Task: estimate the PBEsol result for Co5 Pt2 V1 (space group Amm2, No. 38) (compare: mixture).
Answer: volume in PBEsol 11.80 Å³ per atom, formation energy in PBEsol -0.196 eV per atom and largest moment on an atom in PBEsol 1.77 μB

Q: What does r2SCAN give for Cs1 Fe2 Mn1 Se4 (space group P2, No. 3)?
A: The net moment is 0.00 μB/atom.

Task: estimate the PBE result for sulvanite-type Cu3TaSe4 (space group P-43m, No. 215).
Answer: net moment 0.00 μB/atom

Q: What does r²SCAN+rVV10 give for RbFe2P2 (space group I4/mmm)?
A: The largest atomic moment is 2.44 μB, the magnetisation is 0.00 T, the size of the spin polarisation at Fermi level is 0.0 % and the lead of parallel spins over the best other order is -211 meV per magnetic atom.

Q: What does r²SCAN+U give for BaMnSi2O6 (space group C2/c)?
A: The density is 4.46 g/cm³ and the energy above competing phases is 25 meV/atom.

Q: What does r²SCAN+rVV10 give for Li2MnBeP2 (space group P4/nmm)?
A: The density is 2.63 g/cm³, the energy above competing phases is 41 meV/atom and the cohesive energy is 3.62 eV/atom.

Q: What does HSE06 give for Br4 Cu2 Zn1 (space group I-42m, No. 121)?
A: The calculated least direct gap is 2.87 eV, the density is 4.56 g/cm³ and the energy above competing phases is 2 meV/atom.

Task: estimate the r²SCAN+U result for Cr2 Cs1 F6 (space group P-1, No. 2) (remark: the magnetic order is undecided).
Answer: net moment 0.44 μB/atom

Task: estimate the r2SCAN result for Bi2 Sm1 (space group Cmcm, No. 63).
Answer: density 10.33 g/cm³, energy above competing phases 85 meV/atom and states at Fermi level 0.46 per eV per atom

Task: estimate the r2SCAN result for B4 Mo1 Ta1 (space group P6/mmm, No. 191).
Answer: net moment 0.00 μB/atom

Q: What does HSE06 give for ordered Sc0.5Al0.5N (space group P3m1, No. 156)?
A: The calculated band gap is 4.08 eV.

Q: What does r2SCAN give for Ag2 Cl6 Re1 (space group Fm-3m, No. 225)?
A: The density is 4.84 g/cm³, the energy above competing phases is 166 meV/atom and the cohesive energy is 2.96 eV/atom.